Formula  Space group  Theory  Largest atomic moment [μB]  Magnetisation [T]
Ag3RuO4  P-1  r2SCAN  1.41  0.32